{"compound": "benzene adsorbed on bare NiSi(010), in the setting Pnma, whose b is the shortest axis", "system": "adsorbed without dissociation, 0.89/nm²", "method": "rev-vdW-DF2", "remark": "may include a relaxation of the slab itself; the thin slab distorts; the surface is metastable, as it has a lower form", "shortest bond from adsorbate C to surface Ni [Å]": 2.11}
{"compound": "CH₂CHCHNC adsorbed at the Ni-terminated (100) face of δ-Ni₂Si, with axes b < a < c", "method": "rev-vdW-DF2", "shortest bond from adsorbate C to surface Ni [Å]": 1.79, "longest C-N bond length within the adsorbate [Å]": 1.40, "longest C-H bond length within the adsorbate [Å]": 1.10, "longest C-C bond length within the adsorbate [Å]": 1.45}